Calculated properties

* a free-standing (110) film of 2 cation layers cut from tetragonal (P42/nmc) Hf0.5Zr0.5O2, indexed on a 3.6 × 3.6 × 5.2 Å cell, Hf and Zr in alternate planes, with 2 × (O replaced by 2 F) on each face per 26 Å² cell: r²SCAN+rVV10 (remark: not checked against measurements; the film left that phase as it relaxed, and what it became depends on the search) mean bond length of F bound to 2 cations (at the surface) 2.11 Å, mean Bader charge of F bound to 2 cations (at the surface) -0.74 e, mean bond length of O bound to 3 cations (at the surface) 2.07 Å, mean Bader charge of O bound to 3 cations (at the surface) -1.28 e
* a free-standing (010) film of 6 cation layers cut from polar orthorhombic (Pca21) ZrO2, polar axis c, with 2 × (O replaced by 2 F) on each face per 27 Å² cell: r²SCAN+rVV10 (remark: not checked against measurements; it may have no barrier to the lower form; only metastable) mean bond length of F bound to 2 cations (at the face with the lower vacuum level) 2.14 Å, mean Bader charge of F bound to 2 cations (at the face with the lower vacuum level) -0.75 e